- gaseous GaEtCl2⁺, doublet, cation of: dichloro(ethyl)gallium: ωB97X-D3(BJ) q_Hirshfeld(Ga) 0.67 e, ethyl ligand charge (Hirshfeld) 0.40 e, Hirshfeld charge q(Cl) per atom -0.03 e, Hirshfeld spin density on Ga 0.15, net Hirshfeld spin population (α − β) on CH2CH3 0.69, Hirshfeld spin population per Cl atom 0.08